{"compound": "quartz (SiO2)", "space_group": "P3221", "system": "defect pair of carbon on the silicon site and a vacancy on the oxygen sublattice, charge -1, spin 1/2, about C1 symmetry, nucleus: O with 1 C at 1.35 Å and 1 Si at 1.69 Å, 1.35 Å from the atom with the most spin", "method": "hybrid DFT (HSE06)", "net p spin on the atom (in its PAW sphere) [electrons]": 0.068}
{"compound": "m-HfO2", "system": "scandium on the hafnium site, charge 0, spin 1/2, about C1 symmetry, nucleus: O with 2 Hf at 2.02 to 2.03 Å and 1 Sc at 2.14 Å, 2.75 Å from the atom with the most spin", "method": "hybrid DFT (HSE06)", "remark": "a lower, rearranged state exists", "net p spin on the atom (in its PAW sphere) [electrons]": 0.026}